{"compound": "diamond cubic Si", "space_group": "Fd3̄m", "system": "Clᵢ center, charge state +1", "method": "PBEsol", "remark": "from a small supercell, whose images affect the defect strongly; rough, as an atom is too loosely held to be harmonic", "stretching force constant between Cl and Si (the 2 nearest Si) [eV/Å²]": 7.8, "stretching force constant between Cl and Si (the 3rd to 4th nearest Si) [eV/Å²]": 2.2}